DFT results

| formula | symmetry | system | method | remark | result |
|---|---|---|---|---|---|
| Cl1 Mn2 P1 | P3m1 | - | DFT-r2SCAN | not the ground state | magnetization M 1.75 μB per atom |
| Bi2 Fe1 O6 Sc1 | R3 | +1.5% [0001] uniaxial strain, lateral dimensions fixed | PET-OMat-S (machine-learned potential) | not the ground state | lowest zone-center optical phonon frequency (negative if imaginary) 77.81 cm⁻¹ |